First-principles data

| Crystal | Symmetry | System | Theory | Remark | Result |
|---|---|---|---|---|---|
| β-Ga2O3 | C2/m | W on Ga's site, on the Ga site with 6 O neighbours at a mean 2.00 Å, net spin 0 μB at charge +3 and 1 μB at charge +2 | hybrid DFT (HSE06) | such barriers missed their lab check, and real ones can be far lower | Marcus capture barrier (electron capture at charge +3) 0.29 eV |
| diamond cubic Si | - | Au interstitial, net spin 1 μB at charge 0 and 0 μB at charge -1, in a metastable form at charge 0 | hybrid DFT (HSE06) | one charge is never the lowest (negative U); other motions may carry the capture; the carrier changes its orbital on the way; one vibration describes it poorly; from an extrapolated curve; such barriers missed their lab check, and real ones can be far lower | Marcus capture barrier (hole capture at charge -1) 0.00 eV |
| monoclinic HfO2 | P2_1/c, No. 14 | Ru atom occupying a Hf lattice site, net spin 1 μB at charge -3 and 0 μB at charge -4, in a metastable form at charge -3 | DD-r2SCAN | one charge is never the lowest (negative U); a lower electronic state was found; the carrier changes its orbital on the way; one vibration describes it poorly; the host also self-traps holes; such barriers missed their lab check, and real ones can be far lower | Marcus capture barrier (hole capture at charge -4) 1.69 eV |
| 4H-SiC | P63mc | interstitial Ni, net spin 2 μB at charge +2 and 1 μB at charge +1, in a metastable form at charge +1 | DFT (r2SCAN) | other motions may carry the capture; such barriers missed their lab check, and real ones can be far lower | Marcus capture barrier (electron capture at charge +2) 1.60 eV |
| β-Si3N4 | - | H interstitial adjacent to a C atom occupying a Si lattice site, net spin 0 μB at charge +1 and 1 μB at charge 0 | DD-r2SCAN | one charge is never the lowest (negative U); one vibration describes it poorly; such barriers missed their lab check, and real ones can be far lower | Marcus capture barrier (electron capture at charge +1) 1.17 eV; classical capture barrier from the configuration-coordinate curves (hole capture at charge 0) 1.93 eV; Marcus capture barrier (hole capture at charge 0) 0.99 eV |